the gas-phase ligand exchange TiI4 + Ga(CH3)3 → Ti(CH3)I3 + Ga(CH3)2I; transition-state theory with Eckart tunneling on PBE0-D3(BJ)//ωB97X-D3(BJ) (remark: not checked against measurements); log10 of the rate constant in cm³ molecule⁻¹ s⁻¹ (100 °C, high-pressure limit) -17.0; log10 of the rate constant in cm³ molecule⁻¹ s⁻¹ (200 °C, high-pressure limit) -16.5; log10 of the rate constant in cm³ molecule⁻¹ s⁻¹ (300 °C, high-pressure limit) -16.2; log10 of the rate constant in cm³ molecule⁻¹ s⁻¹ (400 °C, high-pressure limit) -15.9
diffusion of the interstitial H along the Σ5 (001) twist grain boundary in diamond-cubic Si, with charge -1; DD-PBE0 (remark: not checked against measurements; no finite-size charge correction); migration barrier (along [310]) 0.75 eV
hydroxylated m-ZrO2(-111) slab with 4.5 bridge-bonded OH per nm² of surface, N atom (in C7H12NZr; bonded to 2 C and Zr, and to Zr of the surface) of the adsorbed product of the step O-Zr(C5H5)(NMe2)2* → O-ZrH(C5H5)(NMe2)* + MeN=CH2 (earlier: ZrCp(NMe2)3 binds at O-H and loses NMe2 as HNMe2), at a coverage of 0.75/nm²; PBEsol ΔSCF on r²SCAN+rVV10 geometries (remark: not checked against measurements; the product may have lower forms); core-level N 1s binding-energy shift (relative to N bonded to 2 C and Zr in gaseous ZrCp(NMe2)3, a mean over 3 such atoms) -0.24 eV
gaseous LaCl(OtBu), name: (tert-butoxo)chlorolanthanum; ωB97M-V//ωB97X-D3(BJ) (remark: not checked against measurements); adiabatic ionization energy 5.13 eV
wurtzite GaN [P63mc], K on Ga's site, charge 0, spin 1, about Cs symmetry, nucleus: N with 4 Ga at 1.93 to 1.96 Å, 2.83 Å from the atom with the most spin, mean of 2 alike; DFT-HSE06; principal ¹⁴N hyperfine value (smallest in size) 1.47 MHz; principal ¹⁴N hyperfine value (middle in size) 1.49 MHz; principal ¹⁴N hyperfine value (largest in size) 5.44 MHz; core-polarization part of the isotropic ¹⁴N hyperfine coupling -1.25 MHz
a-SiO2 with 4.1 F atoms/nm², etch step (*O)2SiF2 + CH3F(g) → (*O)SiF3 + *OCH3 (CH3F breaking the Si-O back bond; once the site has reacted with 1 HF), reacting Si: initial d(Si-F) = 1.56, 1.57 Å, d(Si-O) = 1.60, 1.60 Å, 1.60 Å bond broken, 1.45 nm² supercell; HSE06-D3(BJ)//r²SCAN+rVV10 with a ωB97M-V cluster correction (remark: not checked against measurements; one patch of a glass that a learned potential made; one site of one small amorphous model; the surface is metastable, as it has a lower form); adsorption energy before reaction (negative if bound) -0.30 eV; reaction energy (from the separated reactants to the product) -0.42 eV
missing indium atom near the interface of In0.5Ga0.5As coherently grown on InP(001), 5.1 Å into the In0.5Ga0.5As from interface 1, site bonded to 4 As; DFT-HSE06 (remark: one site in one model; a metastable level; the defect moves or rebonds away from this site; this method missed its lab check; includes rebonding); vertical level above valence band of In0.5Ga0.5As (charge 0 to -1) 0.88 eV; relaxation energy after the vertical transition (charge 0 to -1) 0.57 eV; mass-weighted displacement ΔQ between the charge states (0/-1) 22.8 amu^½ Å
As-for-Si substitution at the coincidence interface of Ru(0001) on tetragonal MoSi2(110), 1 solute per 1.24 nm², 7:19 surface unit cell match, twist angle 4.2°, Ru strain 1.6% and 1.3%; DFT-r2SCAN (remark: not checked against measurements; an idealized interface, with no sites tried inside the Ru); segregation energy from a substitutional site in bulk MoSi2 (negative if bound) (most stable site) -0.43 eV
rhombohedral LaAlO3 [R-3c], Co-on-Al substitution; r²SCAN with HSE06 band edges (remark: a further charge may be stable; this method missed its lab check); highest stable charge 2 e; lowest stable charge -2 e
amorphous InGaZnO_x (In/Ga/Zn molar ratio 5/1/6), O atom (bonded to 4 In at 2.16 to 2.24 Å), quenched sample no. 6, free of defects; DFT-r2SCAN (remark: such values missed their lab check; a learned potential made the glass); quadrupole coupling C_Q of ¹⁷O -1.52 MHz; field-gradient asymmetry η 0.50
monoclinic HfO2, Sn-Si pair (Sn(Hf)–Si(Hf)), charge -1, spin 1/2, about C1 symmetry, nucleus: O with 3 Hf at 2.16 to 2.21 Å, 1 Sn at 2.28 Å and 1 O at 2.48 Å, 2.28 Å from the atom with the most spin; r²SCAN on HSE06 geometries (remark: this charge is never the stable one; in a test radical the isotropic part was over 25% off the all-electron value); isotropic ¹⁷O hyperfine coupling a -121 MHz; axial ¹⁷O hyperfine coupling b (A∥ = a + 2b) -17.1 MHz
TiAl3 [I4/mmm], Ir diffusing by the vacancy mechanism, starting from Ir_Al + V_Al, lowest-energy pair with Ir moved to the Ti site; DFT-r2SCAN; Bader charge of Ir (at the transition state) -2.68 e; magnetic moment of Ir (at the transition state) 0 μB; relaxation volume (at the transition state) -7.2 Å³; shortest Ir-Al distance (at the transition state) 2.57 Å; shortest Ir-Ti distance (at the transition state) 2.59 Å
hydroxylated (0001) slab of hexagonal La2O3 (OH coverage: 10.0 nm⁻²), N atom (in C4H13N2OTi; bonded to 2 C and Ti; one of 2 alike) of the adsorbed product of the step O-Ti(NMe2)3* + H2O → O-Ti(NMe2)2(OH)* + HNMe2 (earlier: Ti(NMe2)4 binds at O-H and loses NMe2 as HNMe2), at a coverage of 0.83/nm²; r²SCAN+rVV10 (remark: one of several forms of this termination; the surface is metastable, as it has a lower form; the product may have lower forms); bond length N-C 1.44 Å; bond length N-Ti 1.97 Å; height above the adsorbate-free surface's top heavy atom 2.6 Å
indium zinc oxide (amorphous, 1 In per 3 Zn), O atom (of those within 4 Å) whose 1s level changes most at an O vacancy (charge +2); r²SCAN with half a core hole (remark: such values missed their lab check; a learned potential made the glass; some sites include a lasting rearrangement of the glass); scatter (1σ) of the shift of the centroid of the O K-edge absorption (over 34 sites) 0.31 eV; shift of the centroid of the O K-edge absorption (relative to the same atom without the defect, mean over the 8 sites where it's bonded to 2 In and 2 Zn) -0.10 eV; shift of the centroid of the O K-edge absorption (relative to the same atom without the defect, mean over the 14 sites where it's bonded to 1 In and 3 Zn) -0.06 eV; shift of the centroid of the O K-edge absorption (relative to the same atom without the defect, mean over the 8 sites where it's bonded to 4 Zn) -0.13 eV
clean Ni(111), ordered monolayer of the amine C8H19N (R-NH2 → RNH2*, R = octyl), Γ = 3.85 molecules nm⁻², 1/cell; r²SCAN+rVV10 on rev-vdW-DF2 geometries (remark: not checked against measurements); reaction energy per molecule (from the uncoated surface and the gas, negative if favourable) -1.61 eV; work function of the uncoated surface 5.03 eV
Mo adatom at a close-packed Au(100) step; r²SCAN+rVV10 (remark: this method missed its lab check on metal adatoms; the adatom is metastable, as it's lower once it enters or rearranges the surface); adsorption energy at the step's foot, from the free atom (negative if bound) -3.446 eV
a free-standing (010) film of 2 cation layers cut from polar orthorhombic (Pca21) Hf0.5Zr0.5O2, polar axis c, Hf and Zr in alternate planes, with 2 H2O taken up on each face per 27 Å² cell; HSE06 on r²SCAN+rVV10 geometries (remark: not checked against measurements; the bare film is only metastable; sensitive to the arrangement of H); change in ionisation energy from the bare film (from the bulk band edge, mean of both faces) -0.24 eV
Ni2Si [Pnma], Re on Ni's site, the lowest of the inequivalent sites; PBEsol on r²SCAN geometries (remark: not checked against measurements); solution energy (against bulk Re and bulk Ni) 1.16 eV
polar orthorhombic (Pca21) Hf0.5Zr0.5O2 with Ba on 6.25% of the cation sites and compensating vacancies on 3.12% of the O sites, (111) film at +2% biaxial strain, one quasi-random Hf15Zr15Ba2O62 cell, lowest unconstrained path found for polarization reversal in 32 formula units; DFT-PBEsol (remark: not checked against measurements; the polar phase is strongly distorted; may be too low); switching barrier 39.4 meV per formula unit
gaseous GaH(OtBu), name: (tert-butoxo)hydridogallium; binary-encounter-Bethe (BEB) theory on G0W0 levels//ωB97X-D3(BJ) (remark: not checked against measurements); total electron-impact ionization cross section at 50 eV 16.1 Å²; total electron-impact ionization cross section at 70 eV 17.1 Å²; total electron-impact ionization cross section at 100 eV 16.7 Å²; total electron-impact ionization cross section at 200 eV 13.5 Å²; total electron-impact ionization cross section at 500 eV 8.21 Å²; total electron-impact ionization cross section at 1000 eV 5.09 Å²
wurtzite AlN [P63mc], Ni on Al's site, charge +1, spin 1, about C3v symmetry, nucleus: Al with 4 N at 1.87 to 1.94 Å, 3.13 Å from the atom with the most spin, mean of 3 alike; PBEsol on HSE06 geometries (remark: may be spin-contaminated); quadrupole coupling eQVzz/h of ²⁷Al 4.69 MHz; net spin on the atom (in its Voronoi cell) 0.004 electrons
B4 ZnO, Ir-on-Zn substitution, charge +1, spin 1, about Cs symmetry, nucleus: O with 3 Zn at 1.96 to 2.04 Å and 1 Ir at 2.01 Å, 2.01 Å from the atom with the most spin, mean of 2 alike; r²SCAN on HSE06 geometries; net spin on the atom (in its Voronoi cell) 0.150 electrons
a single Pt adatom on Ru(0001) under 3% of biaxial tension; transition-state theory on PBEsol (remark: not checked against measurements; the prefactor is assumed, and may be tenfold off); rate per path of hopping in the easiest direction (25 °C) 110000 s⁻¹; rate per path of hopping in the easiest direction (100 °C) 4.9e+06 s⁻¹; rate per path of hopping in the easiest direction (250 °C) 4.1e+08 s⁻¹; rate per path of hopping in the easiest direction (400 °C) 5.1e+09 s⁻¹
splitting of YCl2(H2O)-OY(OH)2(H2O) (Y2O3 model cluster) at the Y–O bond by H2O2 (its O–O bond remaining unbroken) under aqueous conditions, 3 added explicit waters, c(etchant) = 1 mol/L, via initial addition of the new group to the metal; PBE0-D3(BJ)/SMD//B3LYP-D4 (remark: this method missed its lab check; the change with temperature is unreliable; the metal has fewer neighbors than in many solids, so may react far more easily than its film; the metal may hold too few waters; ωB97M-V's barriers on metals are below measured ones; forms with a further bridge, which can be much lower, were left out); log10 of the Eyring rate per bond in s⁻¹ (80 °C, 1 mol/L of etchant) 7.0
an O vacancy with added 2 H near the interface of SiO2 on the polar faces of GaN, 1.4 Å into the amorphous SiO2 from interface 2, the N face, (000-1), of GaN against SiO2; TASK (remark: one site in one model; a metastable level in HSE06; includes a wider rearrangement of the stack; the same calculation in HSE06 missed its lab check); transition level above valence band of GaN (+2/+1) 2.44 eV
the reaction NiCp(NO)* → Ni(cyclo[CCHCHCHCH])(NO)* + H* on Al-terminated NiAl(100); rev-vdW-DF2 (remark: this method missed its lab check; it probably has a faster way to split); energy of the transition state relative to the gas-phase reactant -2.60 eV
RuSi [Pm-3m], Ar trapped at a vacancy of Si; RPBE on rescaled r²SCAN geometries (remark: not checked against measurements; the small cell strains the interstitial, raising its energy); log10 of the vacancies per host atom needed to trap half of the Ar (100 °C) -78.7; log10 of the vacancies per host atom needed to trap half of the Ar (400 °C) -43.1; log10 of the vacancies per host atom needed to trap half of the Ar (800 °C) -26.7
indium gallium oxide (amorphous, 3 In per 1 Ga), In atom (bonded to 6 O; 3.41 Å from the defect) at interstitial H (charge -1; as a hydroxyl; nearest metals In at 2.6 Å, In at 2.6 Å, In at 2.7 Å, In at 2.7 Å and In at 3.1 Å); DFT-r2SCAN (remark: such values missed their lab check, which had only other elements; a learned potential made the glass; metals trap two of the electrons, and in HSE06 such forms are almost never as stable as charge +1; includes a lasting rearrangement of the glass); quadrupole coupling C_Q of ¹¹⁵In 161 MHz; field-gradient asymmetry η 0.78
Mo interstitial in a-TiSi2O6, for q = 0, averaged over cells with only the lowest-energy site of each counted; r²SCAN+rVV10 on r²SCAN geometries (remark: not checked against measurements; a learned potential made the glass; charge or spin leaves the guest in some cells; an electronic state is unsure); solution energy (against bulk Mo) 2.61 eV; solution energy (against a free Mo atom) -3.38 eV
reaction of Mo(CH2CHCH2)4 with CH3OH to form Mo(CH2CHCH2)3(CH3O) and CH3CHCH2 in the gas phase; PBE0-D3(BJ)//ωB97X-D3(BJ) (remark: the same calculation in ωB97M-V missed its lab check on activation energies); activation enthalpy at 298 K (from separated reactants, singlet path) 61.2 kJ/mol
alpha-Al2O3 [R-3c], Hf-F pair (Hf(Al)–F(O)), charge +1, spin 1/2, about C1 symmetry, nucleus: Al with 5 O at 1.77 to 2.03 Å, 2.8 Å from the atom with the most spin; PBEsol on HSE06 geometries; net spin on the atom (in its Voronoi cell) 0.134 electrons
hydroxylated β-Ga2O3(010) surface with 5.8 terminal and 5.8 bridging OH groups per nm², O atom (in C4H10GaO3; bonded to H and O; donating an H bond to O) of the adsorbed product of the step O-GaEt2* + O3 → O-GaEt(CH2CH2-OOOH)* (earlier: GaEt3 binds at O-H and loses Et as C2H6), at a coverage of 0.73/nm²; r²SCAN+rVV10 (remark: the product may have lower forms); bond length O-H 1.00 Å; bond length O-O 1.41 Å; hydrogen-bond length from H to its acceptor (donated to O) 1.66 Å; height above the adsorbate-free surface's top heavy atom 1.4 Å